Simulation summary

H3O⁺-assisted Si–C bond cleavage by HF in the low-k organosilicate cluster model Si(OSiH3)(OH)2-CH3 in aqueous solution, 3 more waters included explicitly, 1 mol dm⁻³ etchant with its components already associated, proceeds associatively by PBE0-D3(BJ)/SMD//B3LYP-D4 (remark: this method missed its lab check; the change with temperature is unreliable) -> log10 of the pseudo-first-order Eyring rate constant per bond in s⁻¹ at 80 °C and 1 mol/L preassociated etchant -12.2
attack of aqueous F⁻, accompanied by NH4⁺, on SiGe (modeled by the Si(OH)3-GeH3 cluster) with rupture of the Si–Ge bond, 3 more waters included explicitly, 1 mol dm⁻³ etchant with its components already associated, proceeds associatively by LC-ωPBE-D3(BJ)/SMD//B3LYP-D4 (remark: this method missed its lab check; the change with temperature is unreliable; ωB97M-V's barriers for Ge and SiGe are far above those from measured etch rates) -> log10 of the pseudo-first-order Eyring rate constant per bond in s⁻¹ at 80 °C and 1 mol/L preassociated etchant 3.1
Si-O bond cleavage of cluster Si(CH2OH)(OH)2-OSiH3 (modelling a low-k film or a silane monolayer) by aqueous F⁻, associative pathway, 3 additional explicit waters, etchant concentration 1 mol/L by ωB97M-V/C-PCM//B3LYP-D4 (remark: this method missed its lab check; the change with temperature is unreliable) -> log10 of the Eyring rate constant per bond (s⁻¹) at 80 °C and 1 M etchant 3.5
silicon nitride wet-etch step in which water, aided by H3PO4, cleaves the Si-N bond of the model cluster Si(NH2)2F-NHSiH3 in aqueous solution, associative pathway, 3 additional explicit waters, etchant concentration 1 mol/L by LC-ωPBE-D3(BJ)/SMD//B3LYP-D4 (remark: this method missed its lab check; the change with temperature is unreliable; probably overstates the barrier, as another protonated group would leave first; another of the molecules may react from a side branch more easily; ωB97M-V's Si-N barriers are far below those from measured etch rates) -> log10 of the Eyring rate constant per bond (s⁻¹) at 80 °C and 1 M etchant 3.0, log10 of the Eyring rate constant per bond (s⁻¹) at 160 °C and 1 M etchant 4.8
aqueous-phase reaction SiH3-SiH3 + HF2⁻ (Si–Si cleavage, Si cluster model), associative pathway, 4 additional explicit waters, etchant concentration 1 mol/L by PBE0-D3(BJ)/SMD//B3LYP-D4 (remark: this method missed its lab check; the change with temperature is unreliable) -> log10 of the Eyring rate constant per bond (s⁻¹) at 80 °C and 1 M etchant -2.9
the aqueous cleavage of the Si-O bond of Si(OH)3-OSi(OH)3 (a cluster model of SiO2) by HF, no further explicit waters, etchant at 1 mol/L, associative path by PBE0-D3(BJ)/SMD//B3LYP-D4 (remark: this method missed its lab check; the change with temperature is unreliable) -> log10 of the Eyring rate constant per bond (s⁻¹) at 80 °C and 1 M etchant -2.0
the aqueous cleavage of the Si-O bond of Si(CH3)(OH)2-OSiH3 (a cluster model of a low-k organosilicate) by water, 2 further explicit waters, in pure water, associative path by PBE0-D3(BJ)/SMD//B3LYP-D4 (remark: this method missed its lab check; the change with temperature is unreliable) -> log₁₀(k_TST/s⁻¹) per bond (pure H₂O, 80 °C) -5.0, log₁₀(k_TST/s⁻¹) per bond (pure H₂O, 160 °C) -3.6
the aqueous cleavage of the Si-O bond of Si(OH)3-OSi(NH2)3 (a cluster model of silicon oxynitride) by F⁻, 3 further explicit waters, etchant at 1 mol/L, associative path by LC-ωPBE-D3(BJ)/SMD//B3LYP-D4 (remark: this method missed its lab check; the change with temperature is unreliable) -> log10 of the Eyring rate constant per bond (s⁻¹) at 80 °C and 1 M etchant 1.0
aqueous cleavage of the Si-H bond of Si(CH3)3-H (a cluster model of hydrogen-rich SiC or SiCO) by HF, extra explicit H2O: 3, etchant: 1 mol/L, pathway: direct, no adduct by LC-ωPBE-D3(BJ)/SMD//B3LYP-D4 (remark: this method missed its lab check; the change with temperature is unreliable) -> log10 of the Eyring rate constant per bond (s⁻¹) at 80 °C and 1 M etchant -8.0
Si–O bond cleavage in Si(OH)2F-OSiH3 (a cluster model of SiO2) by F⁻ in aqueous solution, associative pathway, 6 additional explicit waters, etchant concentration 1 mol/L by LC-ωPBE-D3(BJ)/SMD//B3LYP-D4 (remark: this method missed its lab check; the change with temperature is unreliable) -> log10 of the Eyring rate constant per bond (s⁻¹) at 80 °C and 1 M etchant 1.5
Si-N bond breaking by aqueous N(CH3)4⁺/OH⁻ etchant in the Si nitride model cluster Si(NHSiH3)2(NH2)-NHSiH3, 3 more waters included explicitly, 1 mol dm⁻³ etchant with its components already associated, proceeds associatively by r²SCAN-D4/SMD//B3LYP-D4 (remark: this method missed its lab check; the change with temperature is unreliable; ωB97M-V's Si-N barriers are far below those from measured etch rates) -> log10 of the pseudo-first-order Eyring rate constant per bond in s⁻¹ at 80 °C and 1 mol/L preassociated etchant 4.4
Ge-Ge bond of the germanium cluster model GeH2(OH)-GeH3 undergoing oxidation by H2O2 plus HCl in aqueous solution, stepwise oxidation mechanism, with 3 additional explicit waters, etchant as a preformed complex at 1 M by LC-ωPBE-D3(BJ)/SMD//B3LYP-D4 (remark: this method missed its lab check; the change with temperature is unreliable; ωB97M-V's barriers for Ge and SiGe are far above those from measured etch rates) -> log10 of the pseudo-first-order Eyring rate constant per bond in s⁻¹ at 80 °C and 1 mol/L preassociated etchant -9.0
silicon nitride wet-etch step in which water, aided by H3PO4, cleaves the Si-N bond of the model cluster Si(NH2)(OH)2-NHSiH3 in aqueous solution, associative pathway, 3 additional explicit waters, etchant concentration 1 mol/L by PBE0-D3(BJ)/SMD//B3LYP-D4 (remark: this method missed its lab check; the change with temperature is unreliable; another of the molecules may react from a side branch more easily; ωB97M-V's Si-N barriers are far below those from measured etch rates) -> log10 of the Eyring rate constant per bond (s⁻¹) at 80 °C and 1 M etchant 7.0, log10 of the Eyring rate constant per bond (s⁻¹) at 160 °C and 1 M etchant 7.8
Si–C bond-breaking reaction of SiF3-CH2Si(OH)3 (a cluster modeling SiC or SiCO) with OH⁻ in water, associative pathway, 3 additional explicit waters, etchant concentration 1 mol/L by LC-ωPBE-D3(BJ)/SMD//B3LYP-D4 (remark: this method missed its lab check; the change with temperature is unreliable) -> log10 of the Eyring rate constant per bond (s⁻¹) at 80 °C and 1 M etchant -7.8
aqueous Ge(OH)3-OGe(OH)3 + H3PO4 reaction (Ge–O cleavage, GeO2 cluster model), no extra explicit waters, [etchant] = 1 mol/L, by an associative mechanism by PBE0-D3(BJ)/SMD//B3LYP-D4 (remark: this method missed its lab check; the change with temperature is unreliable) -> log10 of the Eyring rate constant per bond (s⁻¹) at 80 °C and 1 M etchant 6.7, log10 of the Eyring rate constant per bond (s⁻¹) at 160 °C and 1 M etchant 6.8
oxidation of the Al–Sb bond in the AlSb cluster model AlCl2(H2O)-SbH2 by Br2 in aqueous solution, oxidation by a one-step mechanism, 1 mol dm⁻³ etchant, 3 explicit water molecules added by LC-ωPBE-D3(BJ)/SMD//B3LYP-D4 (remark: this method missed its lab check; the change with temperature is unreliable; rough, as its top isn't a saddle; the metal has fewer neighbors than in many solids, so may react far more easily than its film; the metal may hold too few waters; ωB97M-V's barriers on metals are below measured ones) -> log10 of the Eyring rate constant per bond (s⁻¹) at 80 °C and 1 M etchant 10.3
SiH(GeH3)2-H cluster modelling SiGe, with its Si-H bond oxidized by H2O2 + F⁻ in aqueous solution, stepwise oxidation mechanism, with 3 additional explicit waters, etchant as a preformed complex at 1 M by ωB97M-V/C-PCM//B3LYP-D4 (remark: this method missed its lab check; the change with temperature is unreliable) -> log10 of the pseudo-first-order Eyring rate constant per bond in s⁻¹ at 80 °C and 1 mol/L preassociated etchant -7.0
Ta–O bond cleavage in TaO(OH)2-OTaO(OH)2 (a cluster model of Ta2O5) by F⁻ in aqueous solution, 1 additional explicit water molecule(s), 1 M etchant, pathway starting with coordination of the new group to the metal by ωB97M-V/C-PCM//B3LYP-D4 (remark: this method missed its lab check; the change with temperature is unreliable; the metal has fewer neighbors than in many solids, so may react far more easily than its film; the metal may hold too few waters; with so few waters the barrier may be far off; ωB97M-V's barriers on metals are below measured ones; forms with a further bridge, which can be much lower, were left out) -> log10 of the Eyring rate constant per bond (s⁻¹) at 80 °C and 1 M etchant 3.2
the aqueous cleavage of the Si-N bond of Si(NH2)2(OH)-NHSiH3 (a cluster model of silicon nitride) by HF2⁻, 6 further explicit waters, etchant at 1 mol/L, associative path by r²SCAN-D4/SMD//B3LYP-D4 (remark: this method missed its lab check; the change with temperature is unreliable; probably overstates the barrier, as another protonated group would leave first; a lower path may exist; ωB97M-V's Si-N barriers are far below those from measured etch rates) -> log10 of the Eyring rate constant per bond (s⁻¹) at 80 °C and 1 M etchant 5.1
aqueous oxidation of the Si-H bond of Si(SiH3)2F-H (a cluster model of silicon) by H2O2 with F⁻, stepwise oxidation mechanism, with 3 additional explicit waters, etchant as a preformed complex at 1 M by r²SCAN-D4/SMD//B3LYP-D4 (remark: this method missed its lab check; the change with temperature is unreliable) -> log10 of the pseudo-first-order Eyring rate constant per bond in s⁻¹ at 80 °C and 1 mol/L preassociated etchant 7.0
hydrolysis of Si(GeH3)3–OH (a cluster mimicking SiGe) at the Si–O bond promoted by H3PO4(aq), associative pathway, 3 additional explicit waters, etchant concentration 1 mol/L by PBE0-D3(BJ)/SMD//B3LYP-D4 (remark: this method missed its lab check; the change with temperature is unreliable) -> log10 of the Eyring rate constant per bond (s⁻¹) at 80 °C and 1 M etchant -0.6, log10 of the Eyring rate constant per bond (s⁻¹) at 160 °C and 1 M etchant -0.1
the aqueous cleavage of the Zn-O bond of Zn(OH)(H2O)2-OIn(OH)2(H2O) (a cluster model of an oxide of In, Ga, Zn or Sn, such as IGZO or ITO) by HCl, 3 further explicit waters, etchant at 1 mol/L, its parts already together, a path on which the metal first binds the new group by PBE0-D3(BJ)/SMD//B3LYP-D4 (remark: this method missed its lab check; the change with temperature is unreliable; the metal has fewer neighbors than in many solids, so may react far more easily than its film; the metal may hold too few waters; ωB97M-V's barriers on metals are below measured ones; forms with a further bridge, which can be much lower, were left out) -> log10 of the pseudo-first-order Eyring rate constant per bond in s⁻¹ at 80 °C and 1 mol/L preassociated etchant 6.1
B(OH)2-OSi(OH)3 + HF2⁻ reaction in water (B–O cleavage, borosilicate glass cluster model), associative pathway, 2 additional explicit waters, etchant concentration 1 mol/L by DLPNO-CCSD(T)/CBS//B3LYP-D4 plus ωB97M-V/SMD solvation (remark: this method missed its lab check; the change with temperature is unreliable) -> log10 of the Eyring rate constant per bond (s⁻¹) at 80 °C and 1 M etchant 3.0
the aqueous oxidation of the Ge-Si bond of GeH(SiH3)2-SiH3 (a cluster model of SiGe) by H2SO5, 3 further explicit waters, etchant at 1 mol/L, its parts already together, one-step oxidation by r²SCAN-D4/SMD//B3LYP-D4 (remark: this method missed its lab check; the change with temperature is unreliable; ωB97M-V's barriers for Ge and SiGe are far above those from measured etch rates) -> log10 of the pseudo-first-order Eyring rate constant per bond in s⁻¹ at 80 °C and 1 mol/L preassociated etchant 0.4, log10 of the pseudo-first-order Eyring rate constant per bond in s⁻¹ at 130 °C and 1 mol/L preassociated etchant 0.9